Simulation summary

Compound	Space group	System	Method	Result
tetragonal NdIr$_{2}$Si$_{2}$	I4/mmm	(001)-oriented surface	r2SCAN	surface energy 1.56 J/m2
tetragonal Ir$_{2}$SnSi$_{2}$	I4/mmm	-	r2SCAN+rVV10	bulk modulus 168 GPa
cubic VW	Pm$\bar{3}$m	(211)-oriented surface	PBEsol	surface energy 3.52 J/m2
tetragonal HgBeF$_{4}$	I4$_{1}$/a	-	r2SCAN	volume 11.2 Å³/atom